Computed values

| crystal | space group | case | method | remark | surface energy [J/m2] |
|---|---|---|---|---|---|
| orthorhombic FeCo$_3$Ge | #63 | (110) slab, 7.6 Å film | LDA | doubtful: it includes the strain energy of another functional's geometry | 2.7 |